La<sub>5</sub>In<sub>4</sub> (C2/m, monoclinic) by r²SCAN => plasma energy ħω_p 1.79 eV, Fermi-surface rms average of v<sub>F</sub> 2.53 ×10⁵ m/s, ρ<sub>0λ</sub> product 41.8 ×10⁻¹⁶ Ω m², minimum plasma frequency 1.60 eV, maximum plasma frequency 1.98 eV, best-axis ρλ 34.3 ×10⁻¹⁶ Ω m²
La4Pd2Cu5 (P2/m) by r²SCAN => ρλ figure of merit along the worst transport axis 23.0 ×10⁻¹⁶ Ω m²